- BaCaBiBr (space group R-3m, #166): r2SCAN+D3(BJ)-ATM computed maximum gap around the Fermi energy 2.207 eV, computed E_gap (HOMO-LUMO) 2.207 eV
- Al4PAs3 (space group Pm, #6): DD-r2SCANH computed maximum gap around the Fermi energy 2.530 eV, computed E_gap (HOMO-LUMO) 2.530 eV
- Ca6O5F(010) slab (space group C2/m, #12), 10.1 Å film: HSE06 electronic DOS in a window of about ±0.2 eV centered on the Fermi energy 0.155 states/eV per atom
- Zr3Ga5(100) slab (space group Cmcm, #63), 8.8 Å film: r2SCAN electron work function 3.92 eV